Simulation summary

At the DFT (PBEsol) level, Pb4MgTe2SSe2 in I4mm shows an energy relative to the composition-weighted average of Pb4MgS3Se2 and Pb4MgTe3Se2 in their I4mm forms of 32.57 meV atom⁻¹.